Mn (single atom) / pristine free-standing graphene, at the saddle point for penetration through the sheet by r2SCAN+rVV10 (remark: the spin state depends on the k-mesh) => Hirshfeld spin moment of Mn 1.86 μB, total magnetic moment 1 μB